Simulation summary

B3PtZr3 [C2/c], ISPIN = 1
functional: DFT (r2SCAN)
formation energy per atom: -0.96 eV/atom

Au2CSe [Amm2]
functional: r²SCAN+rVV10
formation energy per atom: 0.85 eV/atom

V2BeP [P21/m]
functional: DFT (r2SCAN)
formation energy per atom: -0.66 eV/atom

nickel oxide [P6_3/mmc]
functional: DFT (r2SCAN)
formation energy per atom: -1.10 eV/atom
experiment: NiO (cubic, Fm-3m): formation enthalpy = -240 kJ/mol, or -1.24 eV/atom (298 K)

Hf4S5 [I4/m]
functional: r²SCAN+rVV10
formation energy per atom: -1.61 eV/atom

Cr2GeO5 [P-1]
functional: r²SCAN+U
formation energy per atom: -2.17 eV/atom

Ba2BiCoO5 [Ama2]
functional: r²SCAN+U
formation energy per atom: -2.09 eV/atom

NbO4Si [I4_1/amd]
functional: DFT (r2SCAN)
formation energy per atom: -2.81 eV/atom

molybdenum digermanide [Fddd]
functional: DFT (r2SCAN)
formation energy per atom: 0.01 eV/atom

AsIn5P4 [P2_1]
functional: r²SCAN+rVV10
formation energy per atom: -0.35 eV/atom

YCoGaTe5 [P1]
functional: r²SCAN+rVV10
formation energy per atom: -0.67 eV/atom

Ge3MoN4 [P-1]
functional: DFT (r2SCAN)
formation energy per atom: -0.24 eV/atom

IrPtSbSiSn [P-3m1], ISPIN = 1
functional: r²SCAN+rVV10
formation energy per atom: -0.40 eV/atom

YNi2Au3 [P-3m1]
functional: DFT (r2SCAN)
formation energy per atom: -0.31 eV/atom

ZrVTe4 [Pc]
functional: r²SCAN+rVV10
formation energy per atom: -0.77 eV/atom

Se5SnWZn [C2]
functional: r²SCAN+rVV10
formation energy per atom: -0.54 eV/atom